{"formula": "orthorhombic Eu3GaO6 (europium gallium oxide)", "sg": "Cmc21", "xc": "r2SCAN shifted to the HSE06 gap", "refractive index at 589 nm (along a)": 2.13, "refractive index at 589 nm (along b)": 2.07, "refractive index at 589 nm (along c)": 2.14}
{"formula": "tetragonal La2ScRh4As3 (lanthanum scandium rhodium arsenide)", "sg": "P-4m2", "xc": "r²SCAN", "field gradient Vzz (La) [×10²¹ V/m²]": 4.52, "field gradient's asymmetry (La)": 0.02, "quadrupole coupling size (La) [MHz]": 22.5, "highest NQR line (La) [MHz]": 4.83, "field gradient Vzz (Sc) [×10²¹ V/m²]": 1.77, "field gradient's asymmetry (Sc)": 0.00}
{"formula": "tetragonal Ag6GaSb (silver gallium antimonide)", "sg": "P4/mmm", "xc": "r²SCAN", "volume [Å³ per atom]": 18.1}
{"formula": "cubic Ta3Sn intermetallic", "sg": "Pm-3n", "xc": "r²SCAN", "states at the Fermi level per eV per atom of its element (Ta 5d)": 1.38, "states at the Fermi level per eV per atom of its element (Sn 5s)": 0.023, "states at the Fermi level per eV per atom of its element (Sn 5p)": 0.21}
{"formula": "Mg2Al2Te2Se3", "sg": "P-3m1", "xc": "GW (G0W0 from r2SCAN)", "calculated band gap [eV]": 3.24}
{"formula": "monoclinic erbium disilicate (Er2Si2O7)", "sg": "P21/c", "xc": "r²SCAN", "mean Bader basin volume (Er) [Å³]": 13.1, "mean Bader basin volume (Si) [Å³]": 2.7, "mean Bader basin volume (O) [Å³]": 15.3}
{"formula": "monoclinic Tl2LaPuS4 (thallium lanthanum plutonium sulfide)", "sg": "P2/m", "xc": "r2SCAN+rVV10", "electron density of states mass [m_e]": 6.4, "effective density of conduction states at 300 K [per cm³]": 4.1e+20, "distance to the next conduction band of its spin [eV]": 0.08, "hole mass [m_e]": 18, "hole density of states mass [m_e]": 7.5, "effective density of valence states at 300 K [per cm³]": 5.2e+20}
{"formula": "monoclinic K2Ni(CO3)2·4H2O", "sg": "P21/c", "xc": "r2SCAN+U+rVV10", "gap slope with pressure [meV/GPa]": 75.5, "calculated gap slope with log volume [eV]": -2.03, "log moment slope with log volume": -0.02, "hydrostatic bulk modulus [GPa]": 26.9}
{"formula": "monoclinic CaAgGa intermetallic", "sg": "C2/m", "xc": "r²SCAN", "calculated band gap [eV]": 0.00}
{"formula": "monoclinic CeMoBO6", "sg": "P21/c", "xc": "r2SCAN+U", "gap slope with pressure [meV/GPa]": -92.0, "calculated gap slope with log volume [eV]": 8.09, "calculated least direct gap slope with log volume [eV]": 8.04, "log moment slope with log volume": 0.03, "hydrostatic bulk modulus [GPa]": 87.9}
{"formula": "orthorhombic La3Al5 intermetallic", "sg": "Cmcm", "xc": "r²SCAN", "plasma frequency [eV]": 2.07, "rms Fermi velocity [×10⁵ m/s]": 2.56, "resistivity times mean free path [×10⁻¹⁶ Ω m²]": 31.9, "lowest plasma frequency [eV]": 1.82, "highest plasma frequency [eV]": 2.23, "resistivity times mean free path along best axis [×10⁻¹⁶ Ω m²]": 27.2}
{"formula": "hexagonal Sc4C2TeSe", "sg": "P-6m2", "xc": "r²SCAN", "bulk modulus [GPa]": 115}
{"formula": "monoclinic NiCu4Ga intermetallic", "sg": "C2/m", "xc": "r²SCAN", "width of hyperbolic range [eV]": 0.00, "mean interband ε2 from 800 to 2500 nm": 32}
{"formula": "orthorhombic SnIrO4 (tin iridium oxide)", "sg": "Cmmm", "case": "119Sn nuclear gamma resonance (NGR) spectrum", "xc": "r²SCAN", "isomer shift against CaSnO3 or SnO2 (Sn) [mm/s]": 0.18, "quadrupole splitting (Sn) [mm/s]": 0.45, "field gradient Vzz (Sn) [×10²¹ V/m²]": -5.21, "field gradient's asymmetry (Sn)": 0.56}
{"formula": "monoclinic Sn3WO6 (tin tungsten oxide)", "sg": "C2/c", "xc": "r2SCAN+rVV10 shifted to the HSE06 gap", "refractive index at long wavelengths": 2.37, "electronic permittivity": 5.64, "refractive index at 589 nm": 2.55, "birefringence at long wavelengths": 0.097, "birefringence at 589 nm": 0.156, "onset of direct absorption at 1 per μm [eV]": 2.73}
{"formula": "orthorhombic Ca2HfS4 (calcium hafnium sulfide)", "sg": "Cmmm", "xc": "r²SCAN", "electron density of states mass [m_e]": 0.81, "effective density of conduction states at 300 K [per cm³]": 1.8e+19, "distance to the next conduction band [eV]": 0.47, "hole mass [m_e]": 0.70, "hole density of states mass [m_e]": 0.88, "effective density of valence states at 300 K [per cm³]": 2.1e+19}
{"formula": "tetragonal NiPdAl intermetallic", "sg": "P4/nmm", "xc": "r²SCAN", "colour CIELAB (L*)": 76, "colour CIELAB (a*)": 3, "colour CIELAB (b*)": 2, "colour CIELAB (C*)": 4}
{"formula": "Ca3In3Ga", "sg": "C2/m", "xc": "r²SCAN", "states at the Fermi level per eV per atom of its element (Ca 3d)": 0.32, "states at the Fermi level per eV per atom of its element (In 5s)": 0.029, "states at the Fermi level per eV per atom of its element (In 5p)": 0.47, "states at the Fermi level per eV per atom of its element (Ga 4s)": 0.011, "states at the Fermi level per eV per atom of its element (Ga 4p)": 0.30}
{"formula": "cubic TiNi4Pt intermetallic", "sg": "F-43m", "xc": "r²SCAN", "states at the Fermi level [per eV per atom]": 0.71}
{"formula": "CaScPuO6", "sg": "P-31c", "xc": "r2SCAN+U", "other spins edge below the valence band top [eV]": 0.10, "other spins edge above the conduction band bottom [eV]": 0.20}
{"formula": "La3Rh6Sb2", "sg": "Im-3m", "xc": "r²SCAN", "states at the Fermi level [per eV per atom]": 0.50}
{"formula": "monoclinic Y2MnScS6 (yttrium manganese scandium sulfide)", "sg": "P21/c", "xc": "r²SCAN", "energy above hull [meV/atom]": 36, "cohesive energy [eV/atom]": 5.27, "density [g/cm³]": 3.84}
{"formula": "triclinic Pd13B2 (palladium boride)", "sg": "P-1", "xc": "r²SCAN", "resistivity times mean free path along worst axis [×10⁻¹⁶ Ω m²]": 14.9}
{"formula": "monoclinic Sc2MnFeGe2C", "sg": "Cm", "xc": "r²SCAN", "electrons per atom (filled shells, Sc 3d)": 1.9, "band centre from the Fermi level (filled shells, Sc 3d) [eV]": -2.38, "electrons per atom (filled shells, Mn 3d)": 5.8, "band centre from the Fermi level (filled shells, Mn 3d) [eV]": -2.44, "electrons per atom (filled shells, Fe 3d)": 6.8, "band centre from the Fermi level (filled shells, Fe 3d) [eV]": -2.62}